1. V3Zn (space group Pm-3n): r2SCAN magnetic moment per atom 0.00 μB per atom
2. Ba$_5$CaIr$_4$O$_{18}$ (space group P1, #1): r2SCAN magnetic moment per atom 0.00 μB per atom
3. Ti$_5$VIr$_6$ (space group Immm, #71), (001) surface: r2SCAN surface energy 2.72 J m-2
4. C15 LaMg2 (space group Fd-3m): r2SCAN average formation energy E$_f$ for a vacancy set 1.51 eV